DFT results

The neutral Ti_{Ag} defect in ZrTi2AgN (zirconium titanium silver nitride) (P4/mmm, No. 123) (30-atom host supercell, chemical potentials taken from the elemental phases) was studied in PET-MAD-S 1.6 (machine-learned potential), where its formation energy equals -0.54 eV.